{"compound": "Ta5B2Ge", "space_group": "Fmmm", "method": "DFT-HSE06", "density of electronic states g(E) within roughly 0.4 eV on either side of the Fermi level [states/eV per atom]": 0.250}
{"compound": "Ca3La4", "space_group": "I4/mmm", "method": "DFT-PBEsol", "remark": "without LO-TO splitting", "ω_max(Γ) [1/cm]": 151}
{"compound": "IrNaS2", "space_group": "#164", "system": "(10-10) facet, 9.4 Å film", "method": "HSEsol", "CBM depth below vacuum [eV]": 4.26}
{"compound": "titanium monosilicide", "space_group": "#65", "system": "Nb substitutional on Ti, 1 in 16", "method": "DFT-PBEsol", "density of electronic states g(E) within roughly 0.4 eV on either side of the Fermi level [states/eV per atom]": 0.594}
{"compound": "copper", "space_group": "#225", "system": "substitutional As dopant, 1 in 27", "method": "N12", "remark": "doubtful", "density of electronic states g(E) within roughly 0.4 eV on either side of the Fermi level [states/eV per atom]": 0.298}
{"compound": "W6Ta", "space_group": "#148", "method": "PET-OMat-S (machine-learned potential)", "heat of formation [eV per atom]": -0.05}
{"compound": "AgCoZr4", "space_group": "#123", "system": "neutral native Co interstitial, 24-atom cell, from the pure elements", "method": "r²SCAN+rVV10", "remark": "doubtful: it includes the strain energy of another functional's geometry", "formation energy E_f [eV]": 1.34}
{"compound": "Al3GaZn4La2", "space_group": "#115", "system": "neutral Ga-on-Zn antisite (site 3 of 3), 30-atom cell", "method": "DFT-PBEsol", "density of electronic states g(E) within roughly 0.4 eV on either side of the Fermi level [states/eV per atom]": 0.293}
{"compound": "TaTiGe", "space_group": "#157", "system": "Nb substitutional on Ti, 1 in 9", "method": "r²SCAN+SOC", "substitutional energy [eV]": 0.83}
{"compound": "MnHgSe2", "space_group": "R-3m", "system": "(11-20) surface, 6.7 Å film", "method": "DFT-HSE06", "calculated bandgap [eV]": 0.00}
{"compound": "Ni2Co5Mn3", "space_group": "#123", "system": "(110) facet, 5.2 Å film", "method": "DFT-HSE06", "remark": "not the ground state", "density of electronic states g(E) within roughly 0.2 eV on either side of the Fermi level [states/eV per atom]": 0.221, "spin polarization around the Fermi energy [%]": 10.85, "largest local spin magnetic moment μ_spin [μB]": 4.220}
{"compound": "Gd2SrO4", "space_group": "#227", "system": "K substitutional on Sr, 1 in 4", "method": "DFT-r2SCAN", "remark": "doubtful: it includes the strain energy of another functional's geometry", "substitutional energy [eV]": 4.66}
{"compound": "CuRb2F5", "space_group": "#123", "system": "Cl substitutional on F (5-fold site), 1 in 20", "method": "r²SCAN+D4", "substitutional energy [eV]": 2.26}
{"compound": "Al3InN4", "space_group": "#4", "system": "Si substitutional on N (site 1 of 4), 1 in 16", "method": "DFT (LDA)", "remark": "doubtful: it includes the strain energy of another functional's geometry", "substitutional energy [eV]": 7.76}
{"compound": "Ga2PdPtZr2", "space_group": "#187", "method": "optPBE-vdW", "density of electronic states g(E) within roughly 0.2 eV on either side of the Fermi level [states/eV per atom]": 0.616}
{"compound": "Sc2YN3", "space_group": "#59", "system": "(100) facet, 4.9 Å film", "method": "HISS", "VBM depth below vacuum [eV]": 3.12}
{"compound": "Sn4CuAu2Co", "space_group": "#156", "method": "DFT-PBEsol", "bulk modulus B [GPa]": 104}
{"compound": "Bi2SrO4", "space_group": "#12", "system": "Pd substitutional on Bi (site 2 of 2), 25% Pd", "method": "r²SCAN+rVV10", "a-axis length [Å]": 18.58, "cell parameter along the b axis [Å]": 4.189, "unit-cell parameter c [Å]": 5.805, "average distance from the impurity site to the 4 nearest atoms [Å]": 2.015, "relative change in mean atomic volume [%]": -9.375}
{"compound": "Ni4PtFe3", "space_group": "#65", "method": "DFT-HSE06", "density of electronic states g(E) within roughly 0.4 eV on either side of the Fermi level [states/eV per atom]": 0.289, "spin polarization around the Fermi energy [%]": -26.55, "largest local spin magnetic moment μ_spin [μB]": 3.487}
{"compound": "YNb2Pd9", "space_group": "I4/mmm", "system": "Zn substituting for Pd (site 1 of 4), 1 in 18", "method": "DFT-HSE06", "remark": "doubtful: it includes the strain energy of another functional's geometry", "substitutional energy [eV]": 1.02}
{"compound": "Au4PtSc5", "space_group": "#123", "method": "DFT-PBEsol", "bulk modulus B [GPa]": 123}
{"compound": "chromium diarsenide", "space_group": "#34", "system": "neutral Cr vacancy, 36-atom cell", "method": "DFT-PBEsol", "average displacement of first-nearest-neighbor atoms away from the defect site [Å]": -0.064, "maximum displacement of a host atom from its unrelaxed position [Å]": 0.160}
{"compound": "In2CdGeSe4", "space_group": "I-42m", "method": "DFT-PBEsol", "cell volume per atom [Å3/atom]": 25.4}
{"compound": "InTi3", "space_group": "#221", "system": "(111) facet, 9.5 Å film", "method": "DFT-r2SCAN", "⟨d_NN⟩ [Å]": 2.819, "slab thickness d between the centres of the outermost atoms [Å]": 7.563, "min. internuclear distance [Å]": 2.785}